Computed values

RbKFe2Se4 (C2), Sb substituting for Se (5-fold site), 1 in 16 by B1WC → calculated gap between filled and empty levels 0.928 eV, net spin moment of the cell 1 μB, largest spin moment on one atom 3.464 μB
HfNi2Si2 (I4/mmm), Ru-for-Hf substitution, 1 in 5 by r²SCAN → density of states within about 0.4 eV of the Fermi level 0.499 states/eV per atom
NiCuAl2 (Fm-3m), (110) surface, 8.2 Å film by r²SCAN+rVV10 → work function 4.84 eV
Hf2TaNbC4 (R-3m), neutral Hf vacancy, 32-atom cell, from the pure elements by SOGGA11 (remark: doubtful: it includes the strain energy of another functional's geometry) → formation energy 7.03 eV